* dicobalt hexacarbonyl tert-butylacetylene adsorbed on a free monolayer of MoS2, with one top S in 16 missing, coverage 0.72 per nm², intact: r2SCAN+rVV10 (remark: not checked against measurements) adsorption energy, negative when adsorption is favourable -0.91 eV
* *HCN → *CH + *N over Co(0001): RPBE//rev-vdW-DF2 (remark: not checked against measurements) reaction energy for separately adsorbed reactants and products 0.16 eV